First-principles data

crystal & symmetry & method & shear modulus [GPa] & Young's modulus [GPa] \\
\hline
Hf-Nb-Sn compound HfNbSn & I4/mmm & r2SCAN+rVV10 & 41 & 112 \\
BiSb2Te3 & P-3m1 & r2SCAN+rVV10 & 21 & 52 \\
zinc manganese titanium oxide (ZnMnTi₂O₆) & R3 & DFT (r2SCAN) & 66 & 176 \\
YIrGe2 & Immm & DFT (r2SCAN) & 61 & 158 \\
InSiTe3 & R-3 & r2SCAN+rVV10 & 15 & 39 \\
magnesium zinc selenide (MgZn₂Se₃) & Cc & DFT (r2SCAN) & 25 & 65 \\
InGe₂SbTe₅ & P3m1 & r2SCAN+rVV10 & 13 & 36 \\
Ba-Sn compound Ba₃Sn₂ & I4/mmm & r2SCAN+rVV10 & 11 & 27 \\
BiRhS & P213 & DFT (r2SCAN) & 67 & 170 \\
LaPd2Ga3 & P6/mmm & DFT (r2SCAN) & 51 & 134 \\
indium tin telluride (InSnTe) & R3̄m & DFT (r2SCAN) & 12 & 30 \\
CaHfB₂O₆ & R3̄ & DFT (r2SCAN) & 62 & 159 \\